According to HSE06 ΔSCF on r2SCAN+rVV10 geometries, an N atom (in C4H13N2OZr; bonded to 2 C and Zr; accepting an H bond from O; one of 2 alike) of the adsorbed product of the step O-Zr(NMe2)3* + H2O → O-Zr(NMe2)2(OH)* + HNMe2 (earlier: Zr(NMe2)4 binds at O-H and loses NMe2 as HNMe2) on α-cristobalite SiO2(101) with 4.9 single silanols per nm² (coverage 0.61 per nm²) (remark: its lab check passed, but had no case like this; the product may have lower forms) has a core-level N 1s binding energy (from the vacuum level of the adsorbate-free surface, calibrated to one measured line) of 403.48 eV.